First-principles data

At the r²SCAN level, tetragonal Ga$_2$Au$_2$Ca (space group I4/mmm) shows a mean Bader atomic volume of calcium of 14.5 Å^3, a mean Bader atomic volume of gold of 27.7 Å^3 and a mean Bader atomic volume of gallium of 16.2 Å^3.

According to r²SCAN, orthorhombic Co$_5$MgSc$_{12}$ (space group Immm) has an electron population outside the atomic regions per formula unit of 1.17.